PET-MAD-S 1.6 (machine-learned potential) predicts that TaW4MoN6 [P-6m2] has a bulk modulus of 312 GPa.
HSE06 gives HfCr3C2N2 [C2/m] a density of states within about 0.2 eV of the Fermi level of 0.185 states/eV per atom.